compound  symmetry  theory  volume [Å³ per atom]
CaPb4Se3S2  No. 8  GGA-PBEsol  27